Calculated properties

SO2 (Aea2) was studied in evGW0 from r2SCAN, where its E_g^dir (evGW₀) equals 7.66 eV.
Within evGW0 from r2SCAN, ordered In0.25Al0.75P (I-42m, No. 121) is found to have an E_g^dir (evGW₀) of 2.77 eV.
ordered InSe0.25S0.75 (Pmn2_1, No. 31) was studied in evGW0 from r2SCAN, where its E_g^dir (evGW₀) equals 2.31 eV.
Within evGW0 from r2SCAN, BaSrTeSe (R3m, No. 160) is found to have an E_g^dir (evGW₀) of 3.88 eV.